HSE06-D3(BJ)//r²SCAN+rVV10 gives a neutral P atom on C's site in H-covered diamond(001)-2×1 (1.01 nm² cell) (remark: r2SCAN+rVV10 missed its lab check; a carrier lies partly on the slab's underside; its electronic state is in doubt) a ΔE(9→2), negative when favorable of -2.16 eV, an E(layer 3, between dimer rows) − E(layer 9) of -1.53 eV, a segregation energy from the ninth to the third atomic layer (under a dimer row), negative if favourable of 0.30 eV, a ΔE(9→4) between dimer rows, negative when favorable of -0.86 eV, a segregation energy to the 4th atomic layer from the 9th, under a dimer row (negative = energetically favored) of 0.49 eV and a layer-9-to-layer-6 segregation energy, negative values favour segregation of -0.03 eV.

HSE06-D3(BJ)//r²SCAN+rVV10 predicts that a neutral Ge atom on Si's site in clean 2×1 Si(001) with all top-layer sites occupied by arsenic (2.36 nm² supercell) (remark: r2SCAN+rVV10 missed its lab check) has a ΔE(9→2), negative when favorable of -0.02 eV, an E(layer 3, between dimer rows) − E(layer 9) of -0.06 eV, a segregation energy from the ninth to the third atomic layer (under a dimer row), negative if favourable of 0.07 eV, a ΔE(9→4) between dimer rows, negative when favorable of -0.05 eV, a segregation energy to the 4th atomic layer from the 9th, under a dimer row (negative = energetically favored) of 0.04 eV and a layer-9-to-layer-6 segregation energy, negative values favour segregation of 0.00 eV.

RPBE//r²SCAN+rVV10 predicts that a neutral Te atom on Si's site in Cl-passivated Si(001)-(2×1) (2.36 nm² supercell) (remark: r2SCAN+rVV10 missed its lab check) has a ΔE(9→2), negative when favorable of -0.36 eV, an E(layer 3, between dimer rows) − E(layer 9) of -0.06 eV, a ΔE(9→4) between dimer rows, negative when favorable of -0.15 eV, a segregation energy to the 4th atomic layer from the 9th, under a dimer row (negative = energetically favored) of 0.00 eV, a layer-9-to-layer-6 segregation energy, negative values favour segregation of 0.02 eV and a segregation energy from the ninth atomic layer to the top atomic layer, with that site's Cl gone to the gas as ½ Cl2 (negative if favourable) of -0.28 eV.

rev-vdW-DF2//r²SCAN+rVV10 gives a neutral N atom on Si's site in 2×1-reconstructed clean Si(001) (2.36 nm² supercell) (remark: r2SCAN+rVV10 missed its lab check; includes a rearrangement of the surface; the dopant has lost some of that site's bonds) a ΔE(9→2), negative when favorable of -0.99 eV.

r²SCAN+rVV10 predicts that a neutral Ge atom on Si's site in clean 2×1 Si(001) with all top-layer sites occupied by antimony (2.36 nm² supercell) (remark: this method missed its lab check) has a ΔE(9→2), negative when favorable of -0.05 eV, an E(layer 3, between dimer rows) − E(layer 9) of -0.03 eV, a ΔE(9→4) between dimer rows, negative when favorable of -0.03 eV, a segregation energy to the 4th atomic layer from the 9th, under a dimer row (negative = energetically favored) of 0.02 eV and a layer-9-to-layer-6 segregation energy, negative values favour segregation of 0.00 eV.